Simulation summary

| compound | symmetry | case | method | remark | result |
|---|---|---|---|---|---|
| rhombohedral LaAlO3 | - | Hf_Al–Si_Al center, charge +2, atom: Hf with 6 O at 2.01 to 2.06 Å, part of the defect | r²SCAN | - | ground-state q_Bader(Hf) 2.53 e |
| corundum (Al2O3) | - | Hf_Al–Y_Al center, charge -1, atom: Hf with 6 O at 1.96 to 2.29 Å, part of the defect | r²SCAN | - | ground-state q_Bader(Hf) 1.70 e |
| bare monoclinic HfO2(-111) | - | surface Hf atom (bonded to 6 O, and to C of the adsorbate; 0.9 Å below the adsorbate-free surface's top heavy atom; one of 2 alike) beside the adsorbed product of the step CCTBA → CO* + C11H10Co2O5* (CCTBA dissociates at its Co-C bond), coverage 0.76 per nm² | r²SCAN on r²SCAN+rVV10 geometries | the product may have lower forms; less sure, as electrons probably drifted into a level that the hole pulls down | Bader charge of Hf with the core hole (hole charge included) 2.71 e |
| hafnon (HfSiO4) | - | Va_O–H_i center, charge -3, atom: Hf with 1 H at 1.87 Å, 6 O at 2.21 to 2.73 Å, 1 Si at 2.52 Å and 1 Hf at 3.05 Å, 1.5 Å from the defect | r²SCAN | - | ground-state q_Bader(Hf) 1.95 e; Δq_Bader(Hf) relative to the pristine bulk -0.79 e |
| bare anatase TiO2(101) | - | Hf atom (in C4H12HfN2; bonded to 2 N, and to 4 O of the surface) of the adsorbed product of the step Hf(NMe2)3* → Hf(NMe2)2* + NMe2* (earlier: Hf(NMe2)4 dissociates at its bond to NMe2), coverage 0.86 per nm² | r²SCAN on r²SCAN+rVV10 geometries | the product may have lower forms | Bader atomic charge q(Hf) in the electronic ground state 2.56 e; Bader charge of Hf with the core hole (hole charge included) 2.65 e; gain in QTAIM electron population of the adsorbate due to the core hole (exaggerates the charge transfer) 0.45 |
| α-quartz GeO2 | P3121 | Hf on Ge's site next to a vacancy of O, charge +2, atom: Hf with 6 O at 1.89 to 2.65 Å, part of the defect | r²SCAN | - | ground-state q_Bader(Hf) 2.61 e |
| Hf_i in amorphous Ru80P20 | - | initially placed in the largest voids and relaxed, averaged over sites | r²SCAN | a learned potential made the glass | Bader charge of Hf at its equilibrium site 1.72 e; Bader volume of Hf at its equilibrium site 11.9 Å3; magnetic moment of Hf at rest 0 μ_B; first-neighbour distance of the Hf atom at its local energy minimum 2.65 Å |
| Hf_i in amorphous Cu50Ta50 | - | initially placed in the largest voids and relaxed, averaged over sites | r²SCAN | a learned potential made the glass | atoms-in-molecules (AIM) charge on Hf at the saddle of the easiest diffusion jump 1.18 e; volume enclosed by the zero-flux surfaces around Hf at the lowest-barrier hop's saddle point 14.6 Å3; magnetic moment of Hf at the easiest hop's saddle 0 μ_B; distance between Hf and the closest neighboring atom at the saddle point of the lowest-barrier jump 2.49 Å |
| cubic Y2O3 | - | Hf_Y–Si_Y center, charge -2, on the Y site with 6 O at 2.25 to 2.33 Å and the Y site with 6 O at 2.28 Å, atom: Hf with 6 O at 1.95 to 2.23 Å, part of the defect | r²SCAN | - | ground-state q_Bader(Hf) 2.58 e |
| hafnium zirconium oxide HfZrO4 | Pc | W_Hf–Va_O center, +2 charge state, polar o-phase, Hf and Zr ordered on alternate (001) planes, O site with O–Hf = 2.13–2.25 Å (×2) and O–Zr = 2.13–2.26 Å (×2) | r²SCAN | the ground state's spin is unsure | Bader charge on a single Hf atom at 3.0 Å from the defect centre 2.61 e; Bader charge on a single O atom at 3.0 Å from the defect centre -1.32 e; 2-atom average of the O net atomic charge (Bader) at 3.1 Å from the defect center -1.33 e; Bader charge on a single O atom at 3.2 Å from the defect centre -1.36 e; Bader charge on a single O atom at 3.4 Å from the defect centre -1.34 e; Bader charge on a single O atom at 4.3 Å from the defect centre -1.31 e |